Simulation summary

[transition-state theory on r2SCAN+rVV10 with RPBE's prefactor] a single Ti adatom on Ni(111) under 1.5% of biaxial compression (remark: not checked against measurements; only a scale, as the barrier is under 3 kT): rate per path of hopping in the easiest direction (250 °C) = 3.3e+11 s⁻¹, rate per path of hopping in the easiest direction (400 °C) = 5.3e+11 s⁻¹
[HSE06] theta-alumina, Hf_Al-Si_Al, charge +1, spin 1/2, on the Al site with 4 O at a mean 1.77 Å and the Al site with 6 O at a mean 1.93 Å, about Cs symmetry, nucleus: Hf with 6 O at 2.03 to 2.25 Å, part of the defect and with the most spin (remark: this charge is never the stable one): net spin on the atom (in its Voronoi cell) = 0.430 electrons, net s spin on the atom (in its PAW sphere) = 0.009 electrons, net p spin on the atom (in its PAW sphere) = 0.006 electrons, net d spin on the atom (in its PAW sphere) = 0.341 electrons
[r2SCAN+rVV10] amorphous Si2N2O with 1.7 NH2, 3.4 OH and 3.4 NH per nm², etch step (*NH)2(*O)SiF + HCl(g) → (*NH)2SiClF + *OH (HCl breaking the Si-O back bond), at the Si that starts bonded to F at 1.59, O at 1.64, N at 1.69 and N at 1.71 Å, whose 1.64 Å bond breaks, 1.18 nm² cell (remark: this method missed its lab check on barriers; a higher saddle may lie on the way; a proton is already shared or passed in the adsorbed state; its edge-sharing tetrahedra may be unusually reactive; one patch of a glass that a learned potential made; one site of one small amorphous model; the surface is metastable, as it has a lower form): activation barrier (from the adsorbed state) = 1.89 eV
[LAK on r2SCAN geometries] amorphous In-Ga-Zn oxide (In:Ga:Zn = 4:2:3), In atom (bonded to 5 O; 3.07 Å from the defect) at an O vacancy with one H 2.8 Å away (charge -1; as H on metal; the missing O was bonded to 3 In; the metals nearest to the vacant site are In at 1.9 Å, In at 2.0 Å, In at 2.5 Å, In at 3.1 Å and In at 3.2 Å) (remark: such values missed their lab check, which had only other elements; a learned potential made the glass; metals trap two of the electrons, and in HSE06 such forms are almost never as stable as charge +1): quadrupole coupling C_Q of ¹¹⁵In = -221 MHz
[ωB97M-V/SMD//B3LYP-D4] aqueous reaction between the HF2⁻ anion and Si(SiH3)3-H (a cluster analogue of silicon) that breaks the Si–H bond, extra explicit waters: 2, etchant: 1 M, mechanism: associative (remark: this method missed its lab check): electronic energy of the reactant complex relative to the separated reactants = -17.7 kJ/mol, electronic energy of the first transition state relative to the separated reactants (Si-F forms) = 23.7 kJ/mol, electronic energy of the intermediate relative to the separated reactants (adduct) = 12.8 kJ/mol, electronic energy of the second transition state relative to the separated reactants (Si-H breaks and H transfer) = 49.2 kJ/mol, electronic energy of the product complex relative to the separated reactants = -66.0 kJ/mol
[DD-RSH-CAM] orthorhombic strontium bismuth tantalate [Cmc21], Er_Ta: distance from the Er atom to its nearest neighbour, O (charge 0) = 2.13 Å, displacement of the Er atom from the lattice site (charge 0) = 0.26 Å, distance from the Er atom to its nearest neighbour, O (charge -2) = 2.14 Å, displacement of the Er atom from the lattice site (charge -2) = 0.12 Å
[LAK on r2SCAN geometries] a-InGaO (In:Ga = 2:1), Ga atom (bonded to 4 O; 3.67 Å from the defect) at an O vacancy (charge 0; the missing O was bonded to 4 In; nearest metals In at 1.8 Å, In at 2.1 Å, In at 2.3 Å, In at 2.7 Å and Ga at 3.7 Å) (remark: such values missed their lab check; a learned potential made the glass): quadrupole coupling C_Q of ⁷¹Ga = 21.0 MHz
[r2SCAN] Ti in the Σ = 5 (210) symmetric tilt boundary of fcc Al, tilt axis [001], on Al sites, solute coverage 1.12 atoms/nm²: shortest Ti-Al distance = 2.74 Å, expansion normal to the boundary, relative to the clean one = -0.06 Å